Simulation summary

* SnC$_{3}$Si$_{12}$ in Fmm2: PET-MAD-S 1.6 (machine-learned potential) (remark: doubtful: the cell and its end members may not have kept one structure) energy of mixing from CSi3 and SnSi3 in the P-4m2 structure 129.4 meV/atom